Computed values

* zirconium molybdenum selenide (ZrMoSe$_4$) in P$\bar{6}$m2, no. 187, neutral zirconium-on-molybdenum antisite defect ($\mathrm{Zr_{Mo}}$), periodic cell with 24 atoms: r²SCAN+rVV10 near-Fermi-level density of states (DOS, window half-width ≈ 0.4 eV) 0.388 states/eV per atom
* scandium indium aluminum oxide (ScInAl$_2$O$_6$) in Cm, no. 8: DFT-PBEsol atomic volume 11.4 Å3/atom
* ordered In$_{0.75}$Ga$_{0.25}$Se in Pm, no. 6, free-standing 2D crystal, 2-layer: DFT-HSE06 (remark: doubtful) VBM depth below vacuum 5.94 eV
* MoSTe$_3$W, free-standing 2D crystal: DFT-PBE average nearest-neighbor distance 2.603 Å, separation of the outermost nuclei along the surface normal 3.816 Å, a-axis length 3.387 Å, b-axis lattice constant 6.305 Å, average bond length from Te to its 3 closest atoms 2.808 Å, average bond length from S to its 3 closest atoms 2.406 Å
* MgCdF4 in P4/mmm, neutral Mg vacancy, 24-atom cell: DFT-PBE net spin magnetic moment per cell 1.987 μ_B, maximum site-projected spin moment 0.135 μ_B
* tantalum niobium nitride (TaNb$_5$N$_6$) in R32, no. 155: revPBE near-Fermi-level density of states (DOS, window half-width ≈ 0.4 eV) 0.113 states/eV per atom
* α-gallium(III) nitride: DFT-PBE calculated widest DOS gap near the Fermi level E$_F$ 2.059 eV, calculated HOMO-LUMO gap 2.059 eV [expt.: band gap 3.39 eV (300 K)]
* WN in P63mc, (10-10) surface, 10.0 Å film: DFT-PBEsol average nearest-neighbor distance 1.982 Å, film thickness (nucleus to nucleus) 8.692 Å, shortest interatomic distance d$_{min}$ 1.949 Å